Calculated properties

Q: What does r2SCAN give for BeNiCr2O5 in Pbam?
A: The total magnetic moment per atom is 0.0 μB/atom.

Q: What does HSE06 give for Zn11P6S2 in I-43m?
A: The theoretical minimum direct band gap is 1.58 eV.